First-principles data

formula	space group	method	remark	result
YSnF7	P21	r2SCAN meta-GGA	signs depend on the cell's orientation	second-harmonic coefficient (d22) 0.11 pm/V; second-harmonic coefficient (d23) -0.08 pm/V; second-harmonic coefficient (d14) -0.05 pm/V; second-harmonic coefficient (d16) -0.02 pm/V
Zn3Se2S	Cc	r2SCAN meta-GGA	signs depend on the cell's orientation	second-harmonic coefficient (d33) -20.3 pm/V; second-harmonic coefficient (d12) -14.2 pm/V; second-harmonic coefficient (d11) 14.2 pm/V; second-harmonic coefficient (d32) 10.2 pm/V; second-harmonic coefficient (d31) 10.1 pm/V; second-harmonic coefficient (d13) -0.04 pm/V